First-principles data

Sc3AuO6 (P-1) | r2SCAN+D3(BJ) | CBM effective mass 1.72 mₑ
LiSr2NSe (#123) | r2SCAN-L | CBM effective mass 0.24 mₑ
C2NbMo3 (#164) | HSE06 | formation energy -0.3 eV/atom
MnAl2Si (#194) | PBEsol (remark: without LO-TO splitting) | maximum zone-center phonon frequency (no LO-TO splitting) 411 cm⁻¹
TiNiCuSi2 (I-4m2), on the lattice of ZrNiCuSi2 | PBEsol | density of states N(E) averaged over approximately EF ± 0.2 eV 0.383 states/eV per atom
LaCoIrGe2 (I-4m2) | BLYP | formation energy -0.6 eV/atom
Sr6Ca2N4Se (#160) | PBEsol (remark: doubtful: the gap is so narrow that the bands may be inverted) | orientationally averaged effective hole mass (harmonic average) 0.689 mₑ
Cs3Nb2BiO9 (#164) | MACE-MPA-0 (machine-learned potential) | formation energy -1.9 eV/atom
Cu3ZnO4 (P-43m) | PBEsol | density of states N(E) averaged over approximately EF ± 0.4 eV 0.935 states/eV per atom | GH 22.80 GPa | aggregate Young's modulus Y (VRH) 65.15 GPa | elastic tensor component C11 165.0 GPa | elastic tensor component C12 146.9 GPa | elastic tensor component C44 41.55 GPa
Y3Sc2GaN6 (C2/m), on the lattice of Y3Sc2InN6 | HSE06 | computed minimum vertical band gap 1.571 eV
NaYIn2Cl6 (#146) | HSE06 | mean atomic volume 31 A^3/atom
Sn2SiGeO8 (I-4m2) | r2SCAN+D3(BJ)-ATM | min. optical phonon freq. at Γ (imag. as negative) 116.1 cm⁻¹ | average high-frequency dielectric constant 3.806 | directionally averaged long-wavelength refractive index 1.951 | Δn (ne − no) 0.056